As₃Pd₄Sr₂ (C2, monoclinic), neutral B in an interstitial position, 36-atom supercell | HSE (remark: doubtful) | electronic density of states near the Fermi level (within about 0.4 eV): 0.259 states/eV per atom
Fe₂Pt₃W (P4/mmm, tetragonal) | r²SCAN | atomic volume: 14.4 Å^3/atom
Hf8CN7 (P2/m), neutral N interstitial, 32-atom cell | r2SCAN+SOC | electronic density of states near the Fermi level (within about 0.4 eV): 0.209 states/eV per atom
Ge₂Rh₄Zn (P4/mmm, tetragonal), neutral N in an interstitial position, 28-atom supercell | r²SCAN | electronic density of states near the Fermi level (within about 0.4 eV): 0.289 states/eV per atom
AsSb₃Sc₄ (Cmmm, orthorhombic), Bi-for-As substitution, site fraction 1/4 | LDA | electronic density of states near the Fermi level (within about 0.4 eV): 0.217 states/eV per atom
NiPtY (P6̄2m, hexagonal), (101̄0) face, slab thickness = 17.6 Å | GGA-PBEsol | E_surf: 1.78 J m-2
GeS₃Se₅Sn₃ (P3m1, trigonal), Cr-for-Sn substitution (site 2 of 3), site fraction 1/12 | HSE | computed largest gap near EF: 0.433 eV | computed E_LUMO − E_HOMO: 0.000 eV | net μ_spin per cell: 2 μ_B | largest atomic spin magnetic moment: 3.091 μ_B
GeLaO₅Sc (C2/c, monoclinic), S-for-O substitution (site 1 of 3), doped with 10% sulfur | evGW0@PBEsol | computed largest gap near EF: 4.431 eV | computed E_LUMO − E_HOMO: 4.431 eV
Cr₂MnO₈Te (Cmmm, orthorhombic), (010) face, slab thickness = 9.6 Å | r²SCAN (remark: not the ground state) | E_surf: 0.89 J m-2
In2S2Se, sheet | HSE | ionisation energy: 7.12 eV
hexagonal tungsten silicide, K-for-W substitution, site fraction 1/9 | HSE | computed E_LUMO − E_HOMO: 0.000 eV
Cd2AlBiO6 (R3), neutral Cd vacancy (site 1 of 2), 40-atom cell | r2SCAN0 | computed largest gap near EF: 1.543 eV | net μ_spin per cell: 2 μ_B | largest atomic spin magnetic moment: 0.400 μ_B
CdMgS₂ (Pmc2₁, orthorhombic), neutral Mg on the Cd site, 32-atom supercell | HSE | computed largest gap near EF: 3.348 eV | computed E_LUMO − E_HOMO: 3.348 eV
AlPd₂Y₃ (P4/mmm, tetragonal), (110) face, slab thickness = 4.9 Å | r²SCAN | electronic density of states near the Fermi level (within about 0.2 eV): 0.651 states/eV per atom
M-type GdTaO4 (C2/c), V substituting for Ta, 1 in 4 | CAM-B3LYP | computed largest gap near EF: 7.784 eV | computed E_LUMO − E_HOMO: 7.784 eV | net μ_spin per cell: 28 μ_B | largest atomic spin magnetic moment: 6.943 μ_B
AlOSr₃ (Pm3̄m, cubic), neutral O monovacancy, supercell size: 40 atoms, reference: pure elements | optB88-vdW (remark: doubtful) | defect formation energy: 6.97 eV
NTi₃Zn (P6₃/mmc, hexagonal), neutral N on the Zn site, supercell size: 30 atoms, reference: pure elements | optPBE-vdW (remark: doubtful: it includes the strain energy of another functional's geometry) | defect formation energy: 0.41 eV
CrB-type tantalum monoboride, Cl-for-B substitution, doped with 7.14% chlorine | r²SCAN | electronic density of states near the Fermi level (within about 0.4 eV): 0.277 states/eV per atom
N₈Sc₅Ti₃ (R3̄m, rhombohedral) | BEEF-vdW | electronic density of states near the Fermi level (within about 0.4 eV): 0.273 states/eV per atom
Al₅AsGaP₅ (P3m1, trigonal), neutral P monovacancy (site 5 of 5), 48-atom supercell | HSE | computed E_LUMO − E_HOMO: 0.000 eV
AgScTe₂ (P3̄m1, trigonal), (112̄0) face, slab thickness = 10.4 Å | HISS+SOC (remark: doubtful: it includes the strain energy of another functional's geometry) | E_surf: 0.49 J m-2
Ga3Al2P4Sb (R3m), (11-20) surface, 7.9 Å film | r²SCAN | ionisation energy: 5.33 eV
GaAl2N2P (P3m1) | r²SCAN | cell length a: 3.353 angstrom | c lattice constant: 8.430 angstrom
Al₅MoNbPt (Pmm2, orthorhombic) | r²SCAN | electronic density of states near the Fermi level (within about 0.4 eV): 0.422 states/eV per atom